Calculated properties

6H-silicon carbide in P6₃mc, P63mc before relaxation / GGA-PBEsol / structural energy difference relative to the R3m form -0.71 meV per atom